r²SCAN predicts that the BiTeS(001) surface (space group C2/m) (22.5 Å thin film) has a computed minimum direct band gap of 0.285 eV.

HSE06 predicts that P substituting for O (site 3 of 4) in Li6Nb2O7 (space group P-1) (3.57% P) (remark: doubtful) has a computed largest eigenvalue gap in the neighborhood of the Fermi level of 1.224 eV.

LDA predicts that Hf3V3Ag4 (space group Amm2) (remark: doubtful: it includes the strain energy of another functional's geometry) has a formation energy of 0.03 eV per atom.

HSE06 predicts that Zr2Ti3Ni2 (space group C2/m) has a mean density of states in a window of roughly ±0.2 eV centred on EF of 0.599 states/eV per atom.

HSE06 predicts that the Ca2ZnO3(100) surface (space group Cmc2_1) (11.2 Å thin film) has a computed minimum direct band gap of 3.250 eV.

SOGGA predicts that CsKI2O6 (space group Pm) has a transverse elastic wave velocity in the polycrystal of 1.802 km s⁻¹ and a Debye temperature from elastic constants of 226.9 K.

PET-OMAD-S (machine-learned potential) gives Cu substituting for Ir in YIrSn (space group Pnma) (1 in 8) a substitutional energy of 0.69 eV.

PBEsol predicts that nickel-site gold in Fe3Ni (space group I4/mmm) (1/9 substitution) has a net magnetic moment of the simulation cell (spin only) of 69.88 Bohr magnetons and a maximum local spin moment of 2.525 Bohr magnetons.